Calculated properties

| Crystal | Symmetry | System | Method | Remark | Theoretical bandgap energy [eV] |
|---|---|---|---|---|---|
| CaGdSeS | P4mm | - | HISS | not the ground state | 0.00 |
| Pt2In3 | P-3m1 | -1% uniaxial strain along [11-20] | DFT (PBEsol) | - | 0.00 |
| Au₃Y₄Zn | P4/mmm, no. 123 | (001) biaxial strain, ε∥ = -3%, ε⊥ = 0 | r2SCAN+SOC | - | 0.00 |
| In₃P₂Sb | I4/mmm, no. 139 | - | DFT-LDA | - | 0.00 |
| Sn5GeN8 | R-3m | - | HSE06 hybrid DFT | - | 1.47 |
| Fe₆Ge₄Si₂Ti | P6/mmm, no. 191 | - | PBEsol+DMFT | - | 0.00 |
| CuFe₃ | P4/mmm, no. 123 | keeping the Fe₃Ir lattice | BEEF-vdW | - | 0.00 |
| Li2CdSn | Fm-3m | - | DFT-LDA | - | 0.00 |
| CaCoNiSi₂ | P4₂/mmc, no. 131 | - | HSE12 | - | 0.00 |
| orthorhombic BeSiN2 | Pna21 | - | DFT (PBEsol) | - | 4.95 |
| N₂NbRuZr | R3m, no. 160 | uniaxial strain ∥ [0001]: -3% | r2SCAN meta-GGA | - | 0.00 |
| C₈H₄N₂ | P2₁/c, no. 14 | P = 3 GPa | HSE06+D3 | - | 3.86 |